Computed values

r²SCAN+rVV10 predicts that SrNiBi3 [Pmn21, no. 31] has a formation energy from the elements of -0.36 eV atom⁻¹.
r²SCAN with spin–orbit coupling predicts that Rb3Sc(OH)6 [R-3c] has a spin-splitting energy ΔE (VB) of 0.00 meV, a valence-band spin-splitting coefficient α of 0.00 eV Å, a magnitude of the conduction-band spin splitting of 0.00 meV and a coefficient α of the linear-in-k spin splitting in the conduction band of 0.00 eV Å.
r2SCAN meta-GGA gives Pd2GaBi [Pmmn] a calculated band gap of 0.00 eV.
r²SCAN shifted to the HSE06 gap with spin–orbit coupling predicts that LiBi3O4Cl2 [Amm2, no. 38] has a RI at 589 nm (along a) of 2.35, a refractive index n along [010] at λ = 589 nm of 2.36 and a refractive index nc at 589 nm of 2.19.